We ran r2SCAN+rVV10 on the reaction Si3H8 → SiH(SiH3)2* + H* on amorphous HfO2 with 6.7 OH per nm² (1.19 nm² cell) (remark: not checked against measurements; one patch of a glass that a learned potential made) and found that its reaction energy from the separated reactants to the adsorbed products is 0.25 eV.
When the reaction [C4H12NSi]* + Mo(MeCp)(CO)2(NO) → [C4H12NSi]Mo(MeCp)(CO)(NO)* + CO (Mo(MeCp)(CO)2(NO) = dicarbonyl(methylcyclopentadienyl)(nitrosyl)molybdenum) at a full inhibitor layer of bis(dimethylamino)dimethylsilane (bound by SiMe2(NMe2)2 + H* → SiC4H12N* + C2H7N; 2.1 per nm²), less one molecule per cell, on non-crystalline SiO₂ with 4.1 surface OH groups per square nanometer (1.45 nm² cell) is calculated with optB88-vdW//r2SCAN+rVV10 (remark: not checked against measurements; an unconfirmed saddle; one patch of a glass that a learned potential made; the reference layer relaxed to a lower form; the slab has a lower form), the energy of the transition state with respect to the separated reactants is 1.25 eV and the reaction barrier from the adsorbed state is 2.27 eV.
We ran rev-vdW-DF2//r2SCAN+rVV10 on the reaction Mo(CO)6 → Mo(CO)5* + CO* at a full inhibitor layer of 3-hexyne (bound by hexyne → C6H9* + ½ H2; 2.8 per nm²) on bare TiN(100) surface (1.78 nm² cell) (remark: not checked against measurements; from a constrained structure, not a true saddle) and found that its energy of the transition state with respect to the separated reactants is 1.00 eV and its shift of the transition-state energy by the inhibitor, inhibited less uninhibited surface, each at its best site is 1.57 eV.